First-principles data

| Crystal | Functional | Spacing [Å] |
|---|---|---|
| In(101) in contact with Sr-terminated SrHfO<sub>3</sub>(010) | r2SCAN+rVV10 | 2.73 |
| TiN(001) in contact with LiNbO<sub>3</sub>(11−20) | r2SCAN+rVV10 | 1.92 |
| Ni(111) in contact with Hf-terminated SrHfO<sub>3</sub>(010) | r2SCAN+rVV10 | 2.04 |
| Sb(0001) on SiO2(100) (rutile structure) | r2SCAN+rVV10 | 3.23 |
| Sn(100) in contact with Hf-terminated SrHfO<sub>3</sub>(010) | r2SCAN+rVV10 | 2.35 |
| Ir(001) in contact with BaSO<sub>4</sub>(001) | r2SCAN+rVV10 | 2.16 |
| W(110) in contact with Li<sub>2</sub>O(111) | r2SCAN+rVV10 | 2.73 |
| Pt(111) on BeO(10−10) (wurtzite structure) | r2SCAN+rVV10 | 2.32 |
| Ca(111) on Sc2O3(110) (bixbyite structure) | r2SCAN+rVV10 | 1.83 |
| Ir(111) in contact with PbWO<sub>4</sub>(001) | r2SCAN+rVV10 | 2.14 |
| Ir(111) in contact with ZnO(10−10) | r2SCAN+rVV10 | 2.18 |
| Ir(111) in contact with YAlO<sub>3</sub>(100) | r2SCAN+rVV10 | 2.11 |
| CuPd(110) in contact with Sc<sub>2</sub>O<sub>3</sub>(110) | r2SCAN+rVV10 | 2.04 |
| Os(0001) in contact with Ca-terminated CaZrO<sub>3</sub>(010) | r2SCAN+rVV10 | 2.37 |
| Pd(001) in contact with SnO<sub>2</sub>(100) | r2SCAN+rVV10 | 1.63 |
| In(101) on Li2SiO3(100) (lithium metasilicate structure) | r2SCAN+rVV10 | 2.63 |
| Ru(0001) in contact with LaInO<sub>3</sub>(100) | r2SCAN+rVV10 | 1.48 |
| Au(001) in contact with MgTiO<sub>3</sub>(10−14) | r2SCAN+rVV10 | 1.79 |
| Sb(0001) in contact with tetragonal zirconia-structured HfO<sub>2</sub>(001) | r2SCAN+rVV10 | 2.67 |
| Ni(111) in contact with SrMoO<sub>4</sub>(001) | r2SCAN+rVV10 | 1.66 |
| Nb(110) in contact with tetragonal zirconia-structured ZrO<sub>2</sub>(101) | r2SCAN+rVV10 | 1.38 |
| Ag(111) in contact with rock salt-structured TaN(110) | r2SCAN+rVV10 | 2.37 |
| RuAl(110) on CaZrO3(001) (orthorhombic perovskite structure) | r2SCAN+rVV10 | 2.25 |
| Ta(110) in contact with KBr(001) | r2SCAN+rVV10 | 3.09 |